PW91 gives SnGe (tin germanide) (space group #194) (P = 6 GPa) (remark: doubtful: it includes the strain energy of another functional's geometry) an enthalpy relative to the zinc blende structure of -9.30 meV/atom.